{"compound": "Ga4AlPSb4 (11-20) surface", "space_group": "R3m", "system": "4.2 Å slab", "method": "HSE06 hybrid DFT", "theoretical E_gap [eV]": 1.8}
{"compound": "BaSrAu2AsP", "space_group": "C222_1", "method": "PET-MAD-S 1.6 (machine-learned potential)", "average volume per atom [Å3/atom]": 25}
{"compound": "CdSnZn2Te4", "space_group": "I-4", "system": "Sb dopant on a Cd site, 1-in-4 replacement", "method": "DFT-LDA", "remark": "doubtful: it includes the strain energy of another functional's geometry", "substitutional energy [eV]": 1.9}
{"compound": "La3Mn2N5", "space_group": "Immm", "system": "(100) surface, 7.2 Å film", "method": "GGA-PBEsol", "remark": "not the ground state", "work function Φ [eV]": 2.8}
{"compound": "Cr2Pd9Sb", "space_group": "P4/mmm", "system": "neutral antisite Sb on the Pd sublattice (site 1 of 4), cell size N_atoms = 24", "method": "r2SCAN meta-GGA", "electronic DOS in a window of about ±0.4 eV centered on the Fermi energy [states/eV per atom]": 0.870, "spin polarisation near the Fermi level [%]": 41.33, "highest spin magnetic moment among all atomic sites [Bohr magnetons]": 3.522}
{"compound": "Sc2HfCu", "space_group": "P4/mmm", "method": "r2SCAN meta-GGA", "electronic DOS in a window of about ±0.2 eV centered on the Fermi energy [states/eV per atom]": 1.050, "mean magnitude of the group velocity on the Fermi surface [10⁵ m/s]": 2.684}
{"compound": "La2Cu3Si", "space_group": "P63/mmc", "method": "r2SCAN+SOC", "electronic DOS in a window of about ±0.4 eV centered on the Fermi energy [states/eV per atom]": 0.400}
{"compound": "CoPt5", "system": "(110) film, about 8 Å thick ({100} on the underlying cubic axes), with Fe for the outermost Co", "method": "HSE06 hybrid DFT", "electronic DOS in a window of about ±0.2 eV centered on the Fermi energy [states/eV per atom]": 0.462, "spin polarisation near the Fermi level [%]": -10.07, "highest spin magnetic moment among all atomic sites [Bohr magnetons]": 3.741}